First-principles data

Within PBE0-D3(BJ) on r2SCAN+rVV10 geometries, one Xe atom in amorphous GeSe2 network (at one cell's lowest site, centred 1.84 Å from the nearest atom of the undisturbed glass, closest contact Xe to Se 3.60 Å) (remark: not checked against measurements; a learned potential made the glass; counted from a lower form of the glass) is found to have a binding energy of the dissolved species in the host (free gas as zero, negative if bound) of -0.28 eV. Within rev-vdW-DF2, an ordered monolayer of the amine C12H27N (R-NH2 → RNH2*, R = dodecyl) on pristine Al(111) (4.15 molecules per nm², 2 per cell) (remark: this kind of calculation missed its lab check; such changes were mostly too negative; a thicker slab binds a little more weakly; its size may be too small, as electrons may leak into the layer) is found to have a coating-induced work function change of -2.47 eV. Interstitial B in diamond cubic Si in Fd-3m (charge -1, no free-carrier scattering) was studied in PBEsol (partly with r2SCAN force constants) + T-matrix and Boltzmann transport (remark: the same calculation in r2SCAN missed its lab check on dopants that give free carriers; rough, as its electronic state depends on the k-points; sensitive to a small gap between the defect's levels), where its lattice thermal conductivity at 300 K for a defect concentration of 1 × 10¹⁷ cm⁻³ equals 131 W m⁻¹ K⁻¹, its lattice thermal conductivity at 300 K for a defect concentration of 1 × 10¹⁸ cm⁻³ equals 128 W m⁻¹ K⁻¹, its lattice heat conductivity for 1 × 10¹⁹ defects per cubic centimeter at 300 K equals 107 W m⁻¹ K⁻¹ and its κL at 300 K with 1 × 10²⁰ defects/cm³ equals 57.7 W m⁻¹ K⁻¹. gaseous AlMe2(NC4H8) (name: dimethyl(pyrrolidino)aluminium) was studied in ωB97M-V//ωB97X-D3(BJ) (remark: not checked against measurements), where its adiabatic IP equals 7.42 eV.